{"formula": "4H-SiC", "sg": "P63mc", "case": "Nb on Si's site, 4H polytype, charge +1, on the Si site with 4 C at 1.88 to 1.89 Å", "xc": "DFT (r2SCAN)", "remark": "such values missed their lab check", "ΔEB(C 1s) relative to the perfect crystal (initial state, mean of 4 atoms 2.0 Å from the defect centre) [eV]": 0.50, "initial-state shift in C 1s core-electron binding energy (ΔCEBE) from its perfect-crystal value, for a single atom 3.0 Å from the defect center [eV]": 0.69}